First-principles data

Compound; Space group; Case; Theory; Remark; Decohesion energy for complete rigid separation [J m⁻²]
Mo; Im-3m; (100) cleavage with Nb replacing Mo atoms at the fracture plane, Nb coverage 2.52 atoms nm⁻² or 1 per 4 primitive 1×1 cells, no net cell charge, cleavage through a 1.58 Å interlayer gap; r2SCAN; "may be of another magnetic state; r2SCAN probably overstates the clean faces' magnetism"; 7.466
Cu; Fm-3m; cleavage through a sheet of Ag on Cu sites in the (111) plane, 2.01 Ag per nm² or 1 per 9 primitive cells of the plane, neutral cell, cut between atomic planes 2.06 Å apart; r2SCAN; -; 3.007